Simulation summary

When Au substituting for Zn (site 2 of 3) in BaZn5 (Cmcm) (1 in 20) is calculated with r2SCAN+D4, the electronic DOS in a window of about ±0.4 eV centered on the Fermi energy is 0.395 states/eV per atom.

When Zn replacing Mg in Mg2HfPd9 (#123) (1/4 substitution) is calculated with HSE12s, the electronic DOS in a window of about ±0.4 eV centered on the Fermi energy is 0.500 states/eV per atom.